First-principles data

r2SCAN+SOC gives Ti replacing Zr (site 2 of 2) in Ta2Zr3C5 (space group C2/m) (sublattice concentration 1/9) (remark: doubtful: it includes the strain energy of another functional's geometry) an energy of substitution of 0.36 eV.

PBE gives Sb replacing Hg (site 1 of 4) in Hg4MgS5 (space group Cm) (sublattice concentration 1/12) an energy of substitution of 0.98 eV.

PBEsol predicts that Sb replacing Ti in TiKRbCl6 (space group F-43m) (sublattice concentration 1/4) has an energy of substitution of 4.40 eV.

WC gives Cd replacing Al (site 2 of 3) in AlGaN2 (space group Cm) (sublattice concentration 1/9) (remark: doubtful: it includes the strain energy of another functional's geometry) an energy of substitution of 5.59 eV.